When a Ga atom (in C4H10Ga; bonded to 2 C, and to N and Ti of the surface) of the adsorbed product of the step GaEt3 → GaEt2* + Et* on bare (100) face of TiN (coverage 0.86 per nm²) is calculated with PBEsol ΔSCF on r²SCAN+rVV10 geometries (remark: its lab check passed, but had no case like this; its calibration, in a metal, may not carry over; the product may have lower forms), the Ga 2p3/2 binding energy (referenced to the Fermi level, calibrated to one measured line) is 1116.19 eV.
When a surface Ga atom (bonded to 5 O, and to N of the adsorbate; 1.6 Å below the adsorbate-free surface's top heavy atom) beside the adsorbed product of the step O-H* + ZrCp(NMe2)3 → O-Zr(C5H5)(NMe2)2* + HNMe2 on hydroxylated (010) surface of β-Ga2O3 with OH densities of 5.8 nm⁻² (terminal) and 5.8 nm⁻² (bridging) (coverage 0.73 per nm²) is calculated with r²SCAN ΔSCF on r²SCAN+rVV10 geometries (remark: its lab check passed, but had no case like this; its calibration, in a metal, may not carry over; the product may have lower forms), the E_B(Ga 2p3/2) (adsorbate-free surface E_vac = 0, calibrated to one experimental line) is 1122.22 eV.
We ran r²SCAN ΔSCF on r²SCAN+rVV10 geometries on a Ga atom (in C2H6Ga; bonded to 2 C, and to 2 N of the surface) of the adsorbed product of the step N-H* + GaMe3 → N-GaMe2* + CH4 on GaN(10-10) with one NH2 on each surface Ga atom and one H on each surface N atom (coverage 1.01 per nm²) (remark: its lab check passed, but had no case like this; its calibration, in a metal, may not carry over; the product may have lower forms) and found that its E_B(Ga 2p3/2) (adsorbate-free surface E_vac = 0, calibrated to one experimental line) is 1120.97 eV.
When a surface Ga atom (bonded to 3 As, and to O of the adsorbate; 0.6 Å below the adsorbate-free surface's top heavy atom) beside intact adsorbed MeOH on bare In0.5Ga0.5As(110) (coverage 0.69 per nm²) is calculated with HSE06 ΔSCF on r²SCAN+rVV10 geometries (remark: its lab check passed, but had no case like this; the alloy is an ordered stand-in; its calibration, in a metal, may not carry over), the E_B(Ga 2p3/2) (adsorbate-free surface E_vac = 0, calibrated to one experimental line) is 1121.96 eV.
When a surface Ga atom (bonded to 3 O, and to N of the adsorbate; 1.0 Å below the adsorbate-free surface's top heavy atom) beside the adsorbed product of the step O-Ta(NMe2)4* + H2O → O-Ta(NMe2)3(OH)* + HNMe2 (earlier: Ta(NMe2)5 binds at O-H and loses NMe2 as HNMe2) on amorphous InGaZnO4 with 6.9 OH groups/nm² (coverage 0.86 per nm²) is calculated with HSE06 ΔSCF on r²SCAN+rVV10 geometries (remark: its lab check passed, but had no case like this; one small patch, and a learned potential made the glass; the surface is metastable, as it has a lower form; its calibration, in a metal, may not carry over; the product may have lower forms), the E_B(Ga 2p3/2) (adsorbate-free surface E_vac = 0, calibrated to one experimental line) is 1122.06 eV.